Simulation summary

r2SCAN+rVV10 gives melt-quenched amorphous As0.2Sb0.2Se0.6 (remark: a learned potential made the glass) a harmonic cV at 100 K of 0.212 J/(g K), a harmonic cV at 150 K of 0.247 J/(g K), a harmonic cV at 200 K of 0.263 J/(g K), a harmonic cV at 250 K of 0.271 J/(g K), a harmonic cV at room temperature of 0.276 J/(g K) and a harmonic cV at 400 K of 0.281 J/(g K).

r2SCAN+rVV10 gives amorphous N49Si46B5 at 2.811 g/cm³ (remark: a learned potential made the glass) a harmonic cV at 100 K of 0.175 J/(g K), a harmonic cV at 150 K of 0.335 J/(g K), a harmonic cV at 200 K of 0.482 J/(g K), a harmonic cV at 250 K of 0.609 J/(g K), a harmonic cV at room temperature of 0.715 J/(g K) and a harmonic cV at 400 K of 0.870 J/(g K).

r2SCAN+rVV10 gives melt-quenched amorphous Sn0.7Si0.3O2 (remark: a learned potential made the glass) a harmonic cV at 500 K of 0.519 J/(g K) and a harmonic cV at 600 K of 0.542 J/(g K).

r2SCAN+rVV10 predicts that melt-quenched amorphous Sn0.62Ga0.2Hf0.1Si0.08O1.9 (remark: a learned potential made the glass) has a harmonic cV at 100 K of 0.159 J/(g K), a harmonic cV at 150 K of 0.238 J/(g K), a harmonic cV at 200 K of 0.301 J/(g K), a harmonic cV at 250 K of 0.349 J/(g K), a harmonic cV at room temperature of 0.385 J/(g K) and a harmonic cV at 400 K of 0.433 J/(g K).

r2SCAN+rVV10 gives amorphous Ge24As12Te64 (remark: a learned potential made the glass) a harmonic cV at 500 K of 0.228 J/(g K) and a harmonic cV at 600 K of 0.229 J/(g K).

r2SCAN+rVV10 predicts that melt-quenched amorphous Al0.31Ta0.26Hf0.23La0.2O1.875 (remark: a learned potential made the glass) has a harmonic cV at 500 K of 0.408 J/(g K) and a harmonic cV at 600 K of 0.424 J/(g K).

r2SCAN+rVV10 gives melt-quenched amorphous As30Ge29Se41 (remark: a learned potential made the glass) a harmonic cV at 100 K of 0.220 J/(g K), a harmonic cV at 150 K of 0.268 J/(g K), a harmonic cV at 200 K of 0.291 J/(g K), a harmonic cV at 250 K of 0.303 J/(g K), a harmonic cV at room temperature of 0.311 J/(g K) and a harmonic cV at 400 K of 0.318 J/(g K).

r2SCAN+rVV10 gives melt-quenched amorphous B0.64H0.29N0.07 (2.025 g/cc) (remark: a learned potential made the glass) a harmonic cV at 500 K of 1.90 J/(g K) and a harmonic cV at 600 K of 2.11 J/(g K).

r2SCAN+rVV10 predicts that melt-quenched amorphous Si0.87Al0.13OxNy (N/(N+O) = 0.87) (remark: a learned potential made the glass) has a harmonic cV at 500 K of 0.960 J/(g K) and a harmonic cV at 600 K of 1.03 J/(g K).

r2SCAN+rVV10 predicts that melt-quenched amorphous HfOxNy (N/(N+O) = 0.48) (remark: a learned potential made the glass) has a harmonic cV at 100 K of 0.108 J/(g K), a harmonic cV at 150 K of 0.155 J/(g K), a harmonic cV at 200 K of 0.193 J/(g K), a harmonic cV at 250 K of 0.222 J/(g K), a harmonic cV at room temperature of 0.243 J/(g K) and a harmonic cV at 400 K of 0.271 J/(g K).

r2SCAN+rVV10 gives melt-quenched amorphous Ta0.37Hf0.36Sc0.27O2.05 (remark: a learned potential made the glass) a harmonic cV at 100 K of 0.133 J/(g K), a harmonic cV at 150 K of 0.200 J/(g K), a harmonic cV at 200 K of 0.253 J/(g K), a harmonic cV at 250 K of 0.293 J/(g K), a harmonic cV at room temperature of 0.323 J/(g K) and a harmonic cV at 400 K of 0.361 J/(g K).

r2SCAN+rVV10 predicts that melt-quenched amorphous Hf0.67Al0.27Zr0.06O1.865 (remark: a learned potential made the glass) has a harmonic cV at 100 K of 0.125 J/(g K), a harmonic cV at 150 K of 0.192 J/(g K), a harmonic cV at 200 K of 0.247 J/(g K), a harmonic cV at 250 K of 0.290 J/(g K), a harmonic cV at room temperature of 0.322 J/(g K) and a harmonic cV at 400 K of 0.363 J/(g K).

r2SCAN+rVV10 predicts that melt-quenched amorphous Al0.51Si0.49OxNy (N/(N+O) = 0.22) (remark: a learned potential made the glass) has a harmonic cV at 500 K of 0.989 J/(g K) and a harmonic cV at 600 K of 1.05 J/(g K).

r2SCAN+rVV10 predicts that melt-quenched amorphous Hf0.83W0.17O2.17 (remark: a learned potential made the glass) has a harmonic cV at 500 K of 0.327 J/(g K) and a harmonic cV at 600 K of 0.339 J/(g K).

r2SCAN+rVV10 predicts that melt-quenched amorphous C0.48Si0.24H0.17N0.11 (2.018 g/cc) (remark: a learned potential made the glass) has a harmonic cV at 100 K of 0.216 J/(g K), a harmonic cV at 150 K of 0.390 J/(g K), a harmonic cV at 200 K of 0.557 J/(g K), a harmonic cV at 250 K of 0.707 J/(g K), a harmonic cV at room temperature of 0.838 J/(g K) and a harmonic cV at 400 K of 1.05 J/(g K).

r2SCAN+rVV10 gives melt-quenched amorphous Si0.81B0.19OxNy (N/(N+O) = 0.06) (remark: a learned potential made the glass) a harmonic cV at 500 K of 1.00 J/(g K) and a harmonic cV at 600 K of 1.08 J/(g K).

r2SCAN+rVV10 predicts that melt-quenched amorphous Hf0.95Al0.05O1.975 (remark: a learned potential made the glass) has a harmonic cV at 500 K of 0.326 J/(g K) and a harmonic cV at 600 K of 0.337 J/(g K).

r2SCAN gives a-Fe62P18Zr20 (remark: a learned potential made the glass) a harmonic cV at 500 K of 0.413 J/(g K) and a harmonic cV at 600 K of 0.417 J/(g K).

r2SCAN+rVV10 gives melt-quenched amorphous Hf0.71Al0.29O1.855 (remark: a learned potential made the glass) a harmonic cV at 500 K of 0.380 J/(g K) and a harmonic cV at 600 K of 0.394 J/(g K).

r2SCAN+rVV10 gives amorphous Ta51Ti28Al16Nb5 oxide (remark: a learned potential made the glass) a harmonic cV at 100 K of 0.153 J/(g K), a harmonic cV at 150 K of 0.233 J/(g K), a harmonic cV at 200 K of 0.297 J/(g K), a harmonic cV at 250 K of 0.347 J/(g K), a harmonic cV at room temperature of 0.384 J/(g K) and a harmonic cV at 400 K of 0.434 J/(g K).

r2SCAN+rVV10 predicts that amorphous Hf93Zr7 oxide (remark: a learned potential made the glass) has a harmonic cV at 500 K of 0.327 J/(g K) and a harmonic cV at 600 K of 0.338 J/(g K).

r2SCAN+rVV10 predicts that melt-quenched amorphous Si0.51La0.3Zr0.19OxNy (N/(N+O) = 0.35) (remark: a learned potential made the glass) has a harmonic cV at 100 K of 0.180 J/(g K), a harmonic cV at 150 K of 0.271 J/(g K), a harmonic cV at 200 K of 0.344 J/(g K), a harmonic cV at 250 K of 0.402 J/(g K), a harmonic cV at room temperature of 0.449 J/(g K) and a harmonic cV at 400 K of 0.514 J/(g K).

r2SCAN+rVV10 gives melt-quenched amorphous Si0.6Al0.4O1.8 (remark: a learned potential made the glass) a harmonic cV at 500 K of 0.986 J/(g K) and a harmonic cV at 600 K of 1.05 J/(g K).

r2SCAN+rVV10 predicts that melt-quenched amorphous As18Ge46Se36 (remark: a learned potential made the glass) has a harmonic cV at 100 K of 0.223 J/(g K), a harmonic cV at 150 K of 0.271 J/(g K), a harmonic cV at 200 K of 0.294 J/(g K), a harmonic cV at 250 K of 0.306 J/(g K), a harmonic cV at room temperature of 0.313 J/(g K) and a harmonic cV at 400 K of 0.321 J/(g K).